First-principles data

Crystal & Symmetry & System & Functional & Remark & Result \\
\hline
MoRh & P-6m2, hexagonal & (11-20) facet, 6.9 Å thick layer & PBEsol & - & mean distance to the closest neighbouring atom 2.610 Å; film thickness (nucleus to nucleus) 5.258 Å; minimum distance between any two atoms 2.599 Å \\
CrVP2 & Imm2 & (010) surface, 6.3 Å film & PBE & doubtful & mean distance to the closest neighbouring atom 2.307 Å; film thickness (nucleus to nucleus) 4.939 Å; minimum distance between any two atoms 2.245 Å \\
MnFeNi2 & Pmmm, orthorhombic & (1 1 0) facet, 4.2 Å thick layer & PBE & - & mean distance to the closest neighbouring atom 2.384 Å; film thickness (nucleus to nucleus) 2.463 Å; minimum distance between any two atoms 2.348 Å \\
MnFe6 & C2/m, monoclinic & (1 0 0) facet, 4.4 Å thick layer & PBEsol & - & mean distance to the closest neighbouring atom 2.378 Å; film thickness (nucleus to nucleus) 3.598 Å; minimum distance between any two atoms 2.338 Å \\
In2Al2Se3Te3 & Pm, monoclinic & ultrathin sheet, 2-layer stack & PBE+D3(BJ) & - & mean distance to the closest neighbouring atom 2.604 Å; thickness d from the bottommost to the topmost atom 16.76 Å; average interlayer distance d 9.818 Å \\
Co2NiSi6 & I4/mmm & (101) surface, 3.7 Å film & PBE & - & mean distance to the closest neighbouring atom 2.304 Å; film thickness (nucleus to nucleus) 2.871 Å; minimum distance between any two atoms 2.284 Å \\
ReTe2 & Pa-3, cubic & (1 1 0) facet, 6.9 Å thick layer & PBEsol & - & mean distance to the closest neighbouring atom 2.593 Å; film thickness (nucleus to nucleus) 6.617 Å; minimum distance between any two atoms 2.531 Å \\
MgZnO2 & R3m, rhombohedral & (11-20) facet, 8.1 Å thick layer & r2SCAN & - & mean distance to the closest neighbouring atom 1.916 Å; film thickness (nucleus to nucleus) 6.449 Å; minimum distance between any two atoms 1.850 Å \\